Calculated properties

r²SCAN run on Sc₃Co₂ (P3̄m1) finished: net magnetic moment μ = 0.00 μB/atom
r²SCAN run on LaYGaSi (Amm2) finished: net magnetic moment μ = 0.15 μB/atom
r2SCAN+rVV10 run on Ba₆GaSb₂ (P6̄2m) finished: net magnetic moment μ = 0.09 μB/atom
r²SCAN run on La₂GaAl (Amm2) finished: net magnetic moment μ = 0.09 μB/atom
r2SCAN+rVV10 run on Tl₃NpSe₄ (C2/c) finished: net magnetic moment μ = 0.38 μB/atom
r²SCAN run on Hf4Ru12C3 (P4/mmm) finished: net magnetic moment μ = 0.00 μB/atom
r²SCAN run on Fr2RbAmF6 (R-3m) finished: net magnetic moment μ = 0.60 μB/atom
r²SCAN run on NbFe₄Ag (F4̄3m) finished: net magnetic moment μ = 1.39 μB/atom
r²SCAN run on NaAg₂RhF₈ (P1̄) finished: net magnetic moment μ = 0.00 μB/atom
r2SCAN+U+rVV10 run on LiMnBr₄ (P2/m) finished: net magnetic moment μ = 0.67 μB/atom
r²SCAN run on HfCo₂Ga₅ (I4/mmm) finished: net magnetic moment μ = 0.09 μB/atom
r2SCAN+U run on Cr4OF11 (C2) finished: net magnetic moment μ = 0.69 μB/atom
r²SCAN run on Sc₂Rh₃Ir₃B₄ (P2/m) finished: net magnetic moment μ = 0.00 μB/atom
r²SCAN run on Sr2Mn3Sb2O2 (I4/mmm) finished: net magnetic moment μ = 0.00 μB/atom
r2SCAN+U run on RbLiNpBr₆ (P3̄1c) finished: net magnetic moment μ = 0.33 μB/atom
r2SCAN+rVV10 run on Sr₆Bi₂AsS (P2₁/c) finished: net magnetic moment μ = 0.10 μB/atom